Calculated properties

r2SCAN meta-GGA gives BaLaMgTaO6 (space group F-43m, No. 216) (remark: has imaginary modes) a high-frequency relative permittivity of 4.50, a real part of the refractive index of 2.12, a refractive index anisotropy (Δn) of 0.000, a normal-incidence reflectance below the band gap of 0.129, a high-frequency polarizability α∞ of 16.8 Å³ per formula unit and a wavenumber of the highest-lying longitudinal polar phonon of 715 cm-1. r²SCAN + SOC predicts that holes in Cu2InAlSeS3 (space group P1) (remark: The undoped crystal's own electrons and holes change the coefficient by 10 μV/K or more up to 10¹⁸ per cm³ at 900 K, and the second set's often at heavier doping and lower temperature too. Those values hang on the gap, and on giving electrons and holes the same relaxation time. r2SCAN usually makes a gap too narrow. HSE06 gives these bands a gap of 1.87 eV) has a S at carrier concentration 1e+18 cm⁻³ and T = 900 K of 613 μV K⁻¹, a S at carrier concentration 1e+19 cm⁻³ and T = 900 K of 586 μV K⁻¹, a S at carrier concentration 1e+20 cm⁻³ and T = 900 K of 392 μV K⁻¹ and a S at carrier concentration 1e+21 cm⁻³ and T = 900 K of 206 μV K⁻¹. r²SCAN+rVV10 and HSE06 predicts that MnN4H8Cl2 (space group C2/m, No. 12) has a ν of the strongest IR band of 3458 cm-1, an intensity of the strongest infrared line of 706 km/mol, an IR intensity summed over all modes of 3719 km/mol and a wavenumber of the highest-lying longitudinal polar phonon of 3471 cm-1. r2SCAN meta-GGA predicts that Sr7Os4O19 (space group C2/m, No. 12) (temp. 600 K) has a phonon frequency at 50% of cumulative κ_lat (grain size 100 nm) of 54 cm-1 and a phonon frequency at 90% of cumulative κ_lat (grain size 100 nm) of 268 cm-1. r2SCAN meta-GGA gives YSc3(BO3)4 (space group P-1) (at 600 K) an intragrain lattice thermal conductivity along a for a grain size of 100 nm of 3.7 W/mK, a b-axis κph within one 100 nm crystallite of 3.2 W/mK and a lattice thermal conductivity κL of an individual 100 nm crystallite along the c axis of 3.3 W/mK. r2SCAN meta-GGA predicts that CuHg2BSe4 (space group I-4, No. 82) (remark: without LO-TO splitting) has an ω_max(Γ) of 536 cm-1. r²SCAN + SOC predicts that electrons as charge carriers in Sr2P2S6 (space group P2_1/c, No. 14) has a peak thermoelectric power factor per relaxation time at 300 K of 9.2 ×10¹⁰ W/(m K² s), a peak thermoelectric power factor per relaxation time at 600 K of 20 ×10¹⁰ W/(m K² s) and a peak thermoelectric power factor per relaxation time at 900 K of 23 ×10¹⁰ W/(m K² s). r²SCAN+rVV10 predicts that SrAl2Te4 (space group I422) (at 300 K) has a phonon frequency at 50% of cumulative κ_lat (grain size 100 nm) of 51 cm-1 and a phonon frequency at 90% of cumulative κ_lat (grain size 100 nm) of 308 cm-1.